crystal	symmetry	case	method	remark	result	measured
chalcopyrite cadmium silicon diarsenide	-	ε_biax = +2% in the (100) plane	DFT-HSE06	-	average volume per atom 24 Å³ per atom	-
barium carbonate (BaCO3)	#12	-	DFT-r2SCAN	-	formation enthalpy -2.4 eV/atom	BaCO3 (witherite, Pnma): formation enthalpy = -2.527 eV/atom (298 K)
CsInBr3	#44	-	DFT-r2SCAN	-	average volume per atom 45 Å³ per atom	-
BaCu2GeS3Se	P1	+2% biaxial strain in the (100) plane, other dimensions held	DFT-PBEsol	doubtful: two programs disagree under PBEsol	elastic strain energy 6.136 meV per atom	-
TiCu2Al	#123	-	PBEsol+SOC	-	density of states within about 0.2 eV of the Fermi energy 0.834 states/eV per atom; ⟨v_F⟩ 3.224 10⁵ m/s	-
zinc monoxide (ZnO)	#186	ε_biax = +1% in the (11-20) plane	Tersoff (force field)	without LO-TO splitting	highest optical phonon frequency at Γ 667 1/cm	-
Cr3N	#187	-	DFT-r2SCAN	doubtful	lowest zone-center optical phonon frequency (negative if imaginary) 76.69 1/cm	-
Rb2WO2F4	C2/m	-	r2SCAN+D3(BJ)	-	formation enthalpy -2.8 eV/atom	-